{"compound": "Sc5Sn2Sb", "space_group": "I4/mcm", "system": "neutral Sb-on-Sc antisite (14-fold site), 32-atom cell, from the pure elements", "method": "hybrid DFT (HSE06)", "remark": "doubtful: it includes the strain energy of another functional's geometry", "E_f [eV]": 1.8}
{"compound": "Hf4Bi2AsP", "space_group": "P-3m1", "system": "neutral Hf interstitial, 32-atom cell, from the pure elements", "method": "DFT (LDA)", "remark": "doubtful: it includes the strain energy of another functional's geometry", "E_f [eV]": 3.2}
{"compound": "Ru3Te8", "space_group": "R-3", "system": "neutral Ru interstitial, 33-site supercell, μ_Ru at the Ru-rich limit", "method": "SevenNet-0 (machine-learned potential)", "E_f [eV]": -1.0}
{"compound": "ZnAl", "space_group": "P4/nmm", "system": "neutral Zn vacancy, 32-atom cell, Zn-rich", "method": "DFT (LDA)", "remark": "doubtful: it includes the strain energy of another functional's geometry", "E_f [eV]": 0.6}
{"compound": "TiW2Mo4Al", "space_group": "R-3m", "system": "neutral W antisite on the Ti site, 32-site supercell, all Δμ = 0 relative to the elemental phases", "method": "vdW-DF-C09", "remark": "doubtful: it includes the strain energy of another functional's geometry", "E_f [eV]": 0.3}
{"compound": "Ge7S2SeTe4", "space_group": "Cm", "system": "neutral S monovacancy (site 1 of 2), 42-site supercell, all Δμ = 0 relative to the elemental phases", "method": "DFT-PBEsol", "E_f [eV]": 2.2}
{"compound": "Ba2RhIr3Sn4", "space_group": "P-4m2", "system": "neutral Sn monovacancy (site 3 of 3), 30-site supercell, all Δμ = 0 relative to the elemental phases", "method": "DFT-PBEsol", "E_f [eV]": 3.2}
{"compound": "Cd5ZnS6", "space_group": "Pm", "system": "neutral Cd interstitial, 24-site supercell, all Δμ = 0 relative to the elemental phases", "method": "DFT-PBEsol", "E_f [eV]": 2.7}
{"compound": "Sb4O5Br2", "space_group": "P2_1/c", "system": "neutral Sb monovacancy (3-fold site), 44-site supercell, all Δμ = 0 relative to the elemental phases", "method": "PET-OMat-S (machine-learned potential)", "E_f [eV]": 3.7}
{"compound": "CaScCuS2Te", "space_group": "Cmcm", "system": "neutral Cu monovacancy, 36-site supercell, all Δμ = 0 relative to the elemental phases", "method": "DFT-PBEsol", "E_f [eV]": 0.3}
{"compound": "Hf2GaC", "space_group": "R3m", "system": "neutral Hf-on-Ga antisite, 28-atom cell, from the pure elements", "method": "PET-OMat-S (machine-learned potential)", "E_f [eV]": 1.4}
{"compound": "LaCrF6", "space_group": "Fm-3m", "system": "neutral interstitial Cu atom, 32-site supercell, all Δμ = 0 relative to the elemental phases", "method": "BEEF-vdW", "remark": "doubtful: it includes the strain energy of another functional's geometry", "E_f [eV]": 3.2}
{"compound": "RbCaCl3 (rubidium calcium chloride)", "space_group": "R3c", "system": "neutral Ca antisite on the Rb site, 40-site supercell, all Δμ = 0 relative to the elemental phases", "method": "DFT (r2SCAN)", "E_f [eV]": 1.9}
{"compound": "MgAg5Zn", "space_group": "P4/mmm", "system": "neutral Ag monovacancy (12-fold site), 28-site supercell, all Δμ = 0 relative to the elemental phases", "method": "mBEEF", "remark": "doubtful: it includes the strain energy of another functional's geometry", "E_f [eV]": 0.8}
{"compound": "Ca4Pt3", "space_group": "R-3m", "system": "neutral Ca vacancy (5-fold site), 28-atom cell, Pt-rich", "method": "r2SCAN+SOC", "remark": "doubtful: it includes the strain energy of another functional's geometry", "E_f [eV]": 0.9}
{"compound": "PtAlO4", "space_group": "I41md", "system": "neutral Pt-on-Al antisite, 24-atom cell, from the pure elements", "method": "DFT-PBEsol", "E_f [eV]": 6.1}
{"compound": "K2Na3AuO4", "space_group": "C2/m", "system": "neutral Na vacancy (site 1 of 2), 30-atom cell, from the pure elements", "method": "hybrid DFT (HSE06)", "remark": "doubtful: it includes the strain energy of another functional's geometry", "E_f [eV]": 3.7}
{"compound": "Sc2Bi2Sb2Te9", "system": "neutral Te monovacancy (site 3 of 9) in a sheet, 30-site supercell, all Δμ = 0 relative to the elemental phases", "method": "DFT-PBEsol", "E_f [eV]": 1.8}
{"compound": "Ga5AlN3P3", "space_group": "Cm", "system": "neutral Ga monovacancy (next to 1 N), 36-site supercell, all Δμ = 0 relative to the elemental phases", "method": "BEEF-vdW", "remark": "doubtful: it includes the strain energy of another functional's geometry", "E_f [eV]": 2.9}
{"compound": "CaPdAs2", "space_group": "P21/m", "system": "neutral He interstitial, 32-atom cell, from the pure elements", "method": "AM05", "remark": "doubtful: it includes the strain energy of another functional's geometry", "E_f [eV]": 1.1}
{"compound": "ordered Fe3Ge0.5Si0.5", "space_group": "P4/mmm", "system": "neutral Ge monovacancy, 32-site supercell, all Δμ = 0 relative to the elemental phases", "method": "DFT-PBEsol", "E_f [eV]": 2.7}
{"compound": "Y2Ir4Ge3Si", "space_group": "P-4m2", "system": "neutral Y monovacancy, 40-site supercell, all Δμ = 0 relative to the elemental phases", "method": "DFT-PBEsol", "E_f [eV]": 4.6}
{"compound": "Hf2TiNi4Si4", "space_group": "Immm", "system": "neutral Hf monovacancy, 33-site supercell, all Δμ = 0 relative to the elemental phases", "method": "DFT (r2SCAN)", "E_f [eV]": 4.3}
{"compound": "In3Ga4P6As", "space_group": "Cm", "system": "neutral In monovacancy (site 3 of 3), 28-site supercell, all Δμ = 0 relative to the elemental phases", "method": "DFT (r2SCAN)", "E_f [eV]": 4.4}
{"compound": "La3Sc2Ge3", "space_group": "P6_3/mcm", "system": "neutral interstitial N atom, 32-site supercell, all Δμ = 0 relative to the elemental phases", "method": "MACE-MPA-0 (machine-learned potential)", "E_f [eV]": -3.0}
{"compound": "CaCu2P2", "space_group": "I4/mmm", "system": "neutral Ca monovacancy, 25-site supercell, all Δμ = 0 relative to the elemental phases", "method": "DFT-PBEsol", "E_f [eV]": 2.3}
{"compound": "Hf2InTe4", "space_group": "P2/m", "system": "neutral Te monovacancy (5-fold site), 28-site supercell, all Δμ = 0 relative to the elemental phases", "method": "PET-OMAD-S (machine-learned potential)", "E_f [eV]": 2.2}
{"compound": "Sc4AsSb2Bi", "space_group": "P2/m", "system": "neutral Bi antisite on the Sc site (next to 1 As, 2 Bi and 3 Sb), 32-site supercell, all Δμ = 0 relative to the elemental phases", "method": "r2SCAN+SOC", "E_f [eV]": 3.9}
{"compound": "SnGeSTe", "space_group": "Pm", "system": "neutral S antisite on the Te site, 32-site supercell, all Δμ = 0 relative to the elemental phases", "method": "DFT-PBEsol", "E_f [eV]": -0.5}
{"compound": "YCu6Ge2", "space_group": "P4/mmm", "system": "neutral Y monovacancy, 36-site supercell, all Δμ = 0 relative to the elemental phases", "method": "DFT-PBEsol", "E_f [eV]": 4.1}
{"compound": "FeRh2S4", "space_group": "I41/amd", "system": "neutral C interstitial, 28-atom cell, from the pure elements", "method": "DFT (r2SCAN)", "E_f [eV]": 2.2}
{"compound": "Ta2Mo5", "space_group": "R-3m", "system": "neutral Mo monovacancy (next to 2 Mo and 6 Ta), 28-site supercell, μ_Ta at the Ta-rich limit", "method": "SevenNet-0 (machine-learned potential)", "E_f [eV]": 1.7}